HSE06 on r²SCAN+rVV10 geometries run on layered hexagonal (held flat) AlN with Mg on 16.7% of the cation sites and Hf on 16.7% of the cation sites, stress-free, one quasi-random Al32Mg8Hf8N48 cell (remark: not checked against measurements) finished: highest filled level relative to the wurtzite phase's (aligned at the anions) = 0.58 eV, lowest empty level relative to the wurtzite phase's (aligned at the anions) = -0.59 eV
HSE06 on r²SCAN geometries run on glassy InGaZnO4, Zn atom (bonded to 5 O; 2.49 Å from the defect) at interstitial H (charge -1; as a hydroxyl; nearest metals Zn at 2.4 Å, Zn at 2.5 Å, Zn at 2.6 Å, In at 2.6 Å and Ga at 2.8 Å) (remark: such values missed their lab check; a learned potential made the glass; it may ionize in a larger cell; metals trap two of the electrons, and in HSE06 such forms are almost never as stable as charge +1) finished: quadrupole coupling C_Q of ⁶⁷Zn = 14.6 MHz
r²SCAN+rVV10 run on one Sc atom on free-standing graphene with a six-atom hole (one ring) whose 6 rim atoms are replaced by O, where it lands, in a periodic sheet of 66 atoms finished: work function (on the atom's side) = 3.23 eV
ωB97M-V/C-PCM//B3LYP-D4 run on aqueous cleavage of the Si-O bond of Si(OH)3-OSO2OH (a cluster model of SiO2 in sulfuric acid) by water, 3 additional explicit water molecules, pure water, associative mechanism (remark: this method missed its lab check) finished: Gibbs energy barrier at 25 °C (largest rise from the reactants or any minimum reached first) = 33.7 kJ/mol, log10 of the Eyring rate per bond in s⁻¹ (25 °C, in pure water) = 6.9
RPBE//rev-vdW-DF2 run on reaction Ni(dmap)2* → Ni(CH3N(CH3)CH2C(CH3)O)(dmap)* + H* on Si-terminated NiSi2(111), dmap: 1-dimethylamino-2-propoxide (remark: only an estimate, as no saddle converged) finished: activation barrier from the adsorbed reactant = 0.69 eV, energy of the transition state relative to the gas-phase reactant = 0.75 eV
DFT-r2SCAN run on amorphous 2:1:2 indium-gallium-zinc oxide, Zn atom (bonded to 3 O and 1 H; to 4 O without the defect; 1.87 Å from the defect) at an O vacancy holding one H (charge -1; as H on metal; the missing O was bonded to 1 In, 1 Ga and 1 Zn; nearest metals Ga at 1.9 Å, Zn at 1.9 Å, In at 2.2 Å, In at 3.5 Å and Ga at 3.5 Å) (remark: such values missed their lab check; a learned potential made the glass; it may ionize in a larger cell; metals trap two of the electrons, and in HSE06 such forms are almost never as stable as charge +1; the sign means little, as η is near 1) finished: quadrupole coupling C_Q of ⁶⁷Zn = 29.0 MHz, field-gradient asymmetry η = 0.91
RPBE//r²SCAN+rVV10 run on Ge(111) with one Cl on each top Ge atom, etch step (*Ge)3GeCl + Cl2(g) → (*Ge)2GeCl2 + *GeCl (Cl2 breaking the Ge-Ge back bond), surface area of 1.25 nm² per cell (remark: not checked against measurements; an adsorbed atom ends beneath the surface) finished: reaction energy (from the separated reactants to the product, at the best site found) = 1.46 eV
RPBE//rev-vdW-DF2 run on Ru(CH2C(CH)CH2)(CO)3 adsorbed on Ru/Si-terminated CsCl-type RuSi(110) (remark: the same calculation in rev-vdW-DF2 missed its lab check) finished: formation energy (against Ru(s), CH4(g), H2O(g) and H2(g)) = 11.27 eV
LAK on r²SCAN geometries run on amorphous 5:1:6 indium-gallium-zinc oxide, O atom (neighbours Zn at 1.94 Å (which has 4 O), Zn at 2.07 Å (5 O), Zn at 2.15 Å (5 O), In at 2.19 Å (5 O); 2.54 Å from the defect) at interstitial H (charge 0; as H on metal; nearest metals Zn at 1.8 Å, Zn at 1.8 Å, Zn at 1.8 Å, In at 2.9 Å and Zn at 3.3 Å) (remark: a learned potential made the glass; the structure isn't a minimum in HSE06; this form is never the stable one in HSE06) finished: net s spin on the atom (in its PAW sphere) = 0.004 electrons, net p spin on the atom (in its PAW sphere) = 0.118 electrons
RPBE ΔSCF on r²SCAN+rVV10 geometries run on clean RuAl(110) slab, surface Al atom (bonded to 6 Ru and 3 Al, and to Mo of the adsorbate; 0.2 Å below the adsorbate-free surface's top heavy atom) beside intact adsorbed MoOCl4, adsorption density 1.00 nm⁻² (remark: its lab check passed, but had no case like this; its calibration, in a metal, may not carry over; at best metastable, as a reacted form is lower) finished: core-level Al 2p3/2 binding energy (from the Fermi level, calibrated to one measured line) = 71.80 eV
ωB97M-V//ωB97X-D3(BJ) run on gaseous XeF4, name: xenon tetrafluoride (remark: not checked against measurements; unsure, as CCSD(T) disagrees) finished: adiabatic electron affinity = 3.38 eV
ωB97M-V//ωB97X-D3(BJ) run on gas-phase dissociation ZrCl(OMe)2⁺ → Zr(OMe)2⁺ + Cl (remark: not checked against measurements) finished: dissociation energy at 0 K = 4.73 eV
HSE06 on r²SCAN geometries run on amorphous 3:1:2 indium-gallium-zinc oxide, O atom (bonded to 1 In and 2 Ga at 1.84 to 2.12 Å), melt-quench model no. 6, without defects (remark: such values missed their lab check; a learned potential made the glass) finished: quadrupole coupling C_Q of ¹⁷O = 5.39 MHz
optB86b-vdW on r²SCAN geometries run on MoSi2 (I4/mmm), Sn migration by the interstitial mechanism (remark: not checked against measurements; a lower, disordered structure isn't counted) finished: migration barrier (within the (001) plane) = 2.23 eV, upper bound on the migration barrier (in all three dimensions) = 3.45 eV
r²SCAN with semicore states run on amorphous In-Ga-Zn oxide (In:Ga:Zn = 4:2:3), In atom (bonded to 5 O at 2.02 to 2.23 Å), defect-free, quenched sample 5 (remark: such values missed their lab check, which had only other elements; a learned potential made the glass) finished: quadrupole coupling C_Q of ¹¹⁵In = -250 MHz
ωB97M-V//r²SCAN+rVV10 run on amorphous Si3N4, surface groups: 4.3 NH2/nm² + 4.3 NH/nm², reaction [C2H3O2]* + Hf(OtBu)4 → OtBu* + [C2H3O2]Hf(OtBu)3 (Hf(OtBu)4 = tetrakis(tert-butoxo)hafnium) at a full inhibitor layer of acetic acid (bound by AcOH + NH2* → C2H3O2* + NH3; 4.3 per nm²), A = 1.16 nm² per cell (remark: not checked against measurements; a higher saddle may lie on the way; crowded by its periodic images; from a constrained structure, not a true saddle; its edge-sharing tetrahedra may be unusually reactive; one patch of a glass that a learned potential made; the slab has a lower form) finished: activation barrier (from the adsorbed state) = 2.64 eV
B3LYP-D4/C-PCM run on third transition state for Si–N bond cleavage by aqueous OH⁻ in the silicon nitride cluster model Si(NHSiH3)2(OH)-NHSiH3, 3 further explicit waters, etchant at 1 mol/L, associative path; at this point: Si-N breaks finished: Si-N distance (bond to the leaving group) = 2.342 Å, magnitude of the imaginary frequency = 84 cm-1
DFT-r2SCAN run on CoSi (P213), W on Co's site (remark: not checked against measurements) finished: formation energy relative to that of W's most stable site (extreme Co-rich limit, where a native defect costs no energy) = 1.97 eV, formation energy relative to that of W's most stable site (extreme Si-rich limit, where a native defect costs no energy) = 0.00 eV, formation energy relative to that of W's most stable site (chemical potentials midway between their two extremes) = 0.29 eV
HSE06-D3//r²SCAN+rVV10 run on Ni(CO)4 adsorbed on α-cristobalite SiO2(101) with 4.9 single silanols per nm², coverage 0.61 per nm², intact (remark: the same calculation in r2SCAN+rVV10 missed its lab check) finished: adsorption energy (negative if bound) = -0.52 eV
CCSD(T)//ωB97X-D3(BJ) run on the gas-phase ion-pair formation e⁻ + imidazole → C3H3N2⁺ (SMILES C1=CN=C[N]1) + H⁻ + e⁻ (remark: not checked against measurements) finished: thermochemical threshold energy at 0 K = 12.95 eV
DFT-PBEsol run on AlN, layered hexagonal, buckling suppressed by constraint, Sc dopant on 4.17% of cation sites, fully relaxed, single Al46Sc2N48 SQS finished: lattice constant a = 3.319 Å, lattice constant c = 4.156 Å
DFT-HSE06 run on m-HfO2, substitutional Cu impurity at the Hf site (Cu(Hf)), spin magnetic moments of 1 and 0 μB in charge states -2 and -3, respectively (remark: such barriers missed their lab check, and real ones can be far lower) finished: classical capture barrier from the configuration-coordinate curves (electron capture at charge -2) = 0.02 eV, Marcus capture barrier (electron capture at charge -2) = 0.01 eV
DFT-r2SCAN run on polar orthorhombic (Pca21) Hf0.5Zr0.5O2 with N on 6.25% of the anion sites and compensating vacancies on 3.12% of the O sites, fully relaxed, single Hf16Zr16O58N4 SQS (remark: not checked against measurements) finished: lattice constant a = 5.229 Å, lattice constant b = 5.074 Å, lattice constant c = 5.094 Å
ωB97M-V without VV10//ωB97X-D3(BJ) run on gaseous AlCl2(OiPr), name: dichloro(isopropoxo)aluminium finished: dipole moment = 2.25 D
DFT-HSE06 run on cristobalite-like GeSe2 (I-42d), Gd on Ge's site finished: distance from the Gd atom to its nearest neighbour, Se (charge +1) = 2.74 Å, displacement of the Gd atom from the lattice site (charge +1) = 2.00 Å, distance from the Gd atom to its nearest neighbour, Se (charge -1) = 2.73 Å, displacement of the Gd atom from the lattice site (charge -1) = 0.04 Å
PBE0-D3(BJ)//ωB97X-D3(BJ) run on gas-phase dissociative ionization e⁻ + FeCpCl(CO)2 → FeCpCl(CO)⁺ + CO + 2 e⁻ (remark: not checked against measurements) finished: thermochemical threshold energy at 0 K = 8.42 eV
rev-vdW-DF2//r²SCAN+rVV10 run on clean Si(001)-(2×1), reaction GeH3Cl(g) → GeH3* + Cl* (dissociative adsorption; the two halves go to facing atoms of two dimer rows) at whichever two nearby dimer atoms give the lowest path (bare Si and bare Si), A = 2.36 nm² per surface cell (remark: not checked against measurements; a state with two lone dangling bonds may have a lower, spin-polarized form) finished: reaction energy (from the separated reactants to the product) = -2.06 eV
DFT-r2SCAN run on R3m-phase InGaZnO4 doped on the Zn site at Ge/(Ge + Zn) = 25 at.% (3.1×10²¹ Ge atoms/cm³), periodically doped crystal, Ga and Zn segregated by layer, neutral dopants, cell held at the pristine r2SCAN size and shape, no spin-orbit interaction (remark: the same calculation in HSE06 missed its lab check) finished: calculated change in the band gap (undoped host with as many electrons in jellium) = -0.028 eV, rise of the absorption edge (undoped host with as many electrons in jellium) = 2.698 eV, optical effective mass (undoped host with as many electrons in jellium) = 0.786 m_e, unscreened plasma energy (undoped host with as many electrons in jellium) = 3.28 eV
optB88-vdW//rev-vdW-DF2 run on cyclo[C(CH)CHCHCHCH]* → cyclo[C(C)CHCHCHCH]* + H* on Ir(211) (remark: not checked against measurements) finished: reaction energy (each species adsorbed separately) = -0.39 eV
HSE06 ΔSCF on r²SCAN geometries run on amorphous 2:2:1 indium-gallium-zinc oxide, In atom (neighbours O at 2.11, 2.11, 2.13, 2.14, 2.33 and 2.45 Å; nearest metal Ga at 3.01 Å), melt-quench model no. 4, without defects (remark: not checked against measurements; a learned potential made the glass) finished: core-level In 3d binding-energy shift (relative to its element's mean in the defect-free film) = 0.00 eV
r²SCAN+rVV10 run on amorphous-state AlOF, ligand transfer F* + AlCl(CH3)2 → Cl* + AlF(CH3)2, which hands Cl to a top Al atom (originally bonded to 4 F and 2 O), surface area of 1.39 nm² per cell (remark: not checked against measurements; one site of one small amorphous model; the starting site has a lower form) finished: adsorption energy before reaction (negative if bound) = -1.72 eV, reaction energy (from the separated reactants to the separated products) = 0.25 eV, reaction energy (from the separated reactants to the adsorbed products, before desorption) = -1.99 eV, desorption energy of the gaseous product = 2.23 eV, reaction energy (from the separated reactants to the separated products, in the surface's lowest form found) = 0.12 eV
r²SCAN-D4//ωB97X-D3(BJ) run on gas-phase silylation reaction Rh(CH2CHCH2)(CO)2 + Si2H6 → Rh(SiH3)(CO)2 + SiH3CH2CHCH2 (remark: not checked against measurements) finished: transition-state enthalpy at 298 K (relative to the separated reactants, singlet path, step 2 of 2) = 13.4 kJ/mol